Computed values

compound; functional; remark; penetration barrier through the sheet from the most stable site [eV]
free-standing defect-free H-phase WSe2 monolayer with one Ti adatom, at 4% biaxial tensile strain; HSE06+rVV10 on r2SCAN+rVV10 geometries; "not checked against measurements; may not be converged; assumes that the spin changes freely; at its deepest site the atom has taken the place of one W, which it pushed off"; 2.60